In<sub>23</sub>SnGeBi<sub>23</sub> (Pm, No. 6) by r2SCAN+rVV10 => net spin moment 0.00 μB per atom
La<sub>2</sub>WMoN<sub>6</sub> (C2, No. 5) by r2SCAN => net spin moment 0.00 μB per atom
ordered Ga0.5Al0.5SiSe (No. 166) by r2SCAN+rVV10 => net spin moment 0.00 μB per atom
TiBr<sub>2</sub> (R3m, No. 160) by rev-vdW-DF2 => net spin moment 0.00 μB per atom
KBaTaNb<sub>4</sub>O<sub>9</sub> (P4mm, No. 99) by r2SCAN => net spin moment 0.00 μB per atom
KMg<sub>4</sub>P<sub>3</sub> (Cmcm, No. 63) by r2SCAN => net spin moment 0.00 μB per atom
Y<sub>11</sub>Bi<sub>4</sub>InS<sub>24</sub> (P-1, No. 2) by HSE06 => net spin moment 0.00 μB per atom
Ti<sub>2</sub>VN<sub>3</sub> (C2/m, No. 12) by revTPSS => net spin moment 0.00 μB per atom
GeTa<sub>16</sub>Mo<sub>8</sub>Se<sub>47</sub> (Cm, No. 8) by r2SCAN (remark: the magnetic order is undecided) => net spin moment 0.03 μB per atom
GeSiO<sub>4</sub> (C2/c, No. 15) by HSEsol => net spin moment 0.00 μB per atom
Zr<sub>3</sub>PbSnC<sub>2</sub> (P2/m, No. 10) by r2SCAN => net spin moment 0.00 μB per atom
LiTi7V7O24(SO4) (P1) by r2SCAN+U => net spin moment 0.32 μB per atom
Ga3F8 (C2/c) by PBE0 => net spin moment 0.00 μB per atom
TaW3 (Cmcm) by r2SCAN => net spin moment 0.00 μB per atom
(HBr)(HI) (Pmn2<sub>1</sub>, No. 31) by r2SCAN+rVV10 => net spin moment 0.00 μB per atom
KAl<sub>3</sub>O<sub>5</sub> (P2<sub>1</sub>2<sub>1</sub>2<sub>1</sub>, No. 19) by r2SCAN => net spin moment 0.00 μB per atom
Hf<sub>3</sub>Ni<sub>4</sub>Sb<sub>4</sub> (I-42m, No. 121) by r2SCAN => net spin moment 0.00 μB per atom
Sr<sub>2</sub>Si<sub>3</sub>O<sub>8</sub> (P2<sub>1</sub>, No. 4) by r2SCAN => net spin moment 0.00 μB per atom
HgCd<sub>3</sub>Ge<sub>2</sub>S<sub>8</sub> (P-4, No. 81) by HSE06+D3 => net spin moment 0.00 μB per atom
Ti4Hg2InC3 (R3m) by r2SCAN => net spin moment 0.00 μB per atom
LaTa5O14 (Pmma) by r2SCAN => net spin moment 0.00 μB per atom
TlYCdS<sub>3</sub> (Cmcm, No. 63) by r2SCAN => net spin moment 0.00 μB per atom
NaCo2PtGeO8 (No. 12) by r2SCAN (remark: the magnetic order is undecided) => net spin moment 0.08 μB per atom
Zr<sub>3</sub>Sb<sub>4</sub> (I-43d, No. 220) by r2SCAN+rVV10 => net spin moment 0.00 μB per atom
TaSeCl (Pmn21) by vdW-DF-cx => net spin moment 0.00 μB per atom
InGa<sub>6</sub>Al<sub>5</sub>O<sub>18</sub> (P3, No. 143) by r2SCAN => net spin moment 0.00 μB per atom
alpha-HgI<sub>2</sub> (P4<sub>2</sub>/nmc, No. 137) by HSE06+D3 => net spin moment 0.00 μB per atom
Fe2AsP3 (Pm) by r2SCAN+rVV10 => net spin moment 0.00 μB per atom
Ge (R-3m) by r2SCAN+rVV10 => net spin moment 0.00 μB per atom
ScGaO3 (P63/mmc) by HSE06 => net spin moment 0.00 μB per atom
SrGe(BO<sub>3</sub>)<sub>2</sub> (R-3, No. 148) by r2SCAN+rVV10 => net spin moment 0.00 μB per atom
CsSr<sub>2</sub>Ir<sub>2</sub>Si<sub>7</sub> (Cmcm, No. 63) by r2SCAN => net spin moment 0.00 μB per atom